Calculated properties

Calculations on Cu2Mg2O3 (Pmn21) with r²SCAN yield a maximum local magnetic moment of 0.57 Bohr magnetons, a saturation magnetisation μ_0M_s of 0.00 T, an absolute spin polarisation at the Fermi level of 0.00 % and a ferromagnetic stabilization energy relative to the lowest competing magnetic order of -92 meV per magnetic atom. Calculations on Na7CuOs4Ta4O24 (R3) with r²SCAN+U yield a volume per atom of 11.3 Å³ per atom.